WC gives InGa2As3(010) surface (space group Imm2) (18.7 Å film) (remark: doubtful: it includes the strain energy of another functional's geometry) a surface energy of 0.64 J/m². GGA-PBE gives rock salt ZrN(001) surface (9.2 Å film) a surface energy of 1.43 J/m². EAM (force field) predicts that the (111) surface of Al (space group Fm-3m) (11.7 Å film) has a surface energy of 0.87 J/m². As measured, Al (fcc, Fm-3m) has a mean surface energy of 1.14 J/m². GGA-PBE gives NiCoO2(11-20) surface (space group R-3m) (4.2 Å film) (remark: doubtful: it includes the strain energy of another functional's geometry) a surface energy of 1.37 J/m².